{"formula": "silicon dangling bond back-bonded to one oxygen and two germanium atoms near the interface of HfO2/SiO2 on Si0.75Ge0.25(001) biaxially strained to match silicon", "case": "0.4 Å into the Si0.75Ge0.25 from interface 4, the lower (001) face of Si0.75Ge0.25 against SiO2, total charge 0, reaction: Si-H + NH3 → Si-NH2 + H2", "xc": "r²SCAN+rVV10", "remark": "one path at one site in one model; the products have a lower arrangement; not checked against measurements", "ΔE of the final state (reference: passivated site alone at q = 0 and free NH3) [eV]": -0.43}
{"formula": "Si dangling-bond defect of the N_2O≡Si type near the interface of Si4O5N2 on Si(001)", "case": "1.9 Å into the amorphous Si4O5N2 from interface 1, total charge 0, reaction: Si-H + NH3 → Si-NH2 + H2", "xc": "r²SCAN+rVV10", "remark": "one path at one site in one model; an end point may not be fully relaxed; not checked against measurements", "ΔE of the final state (reference: passivated site alone at q = 0 and free NH3) [eV]": -0.61}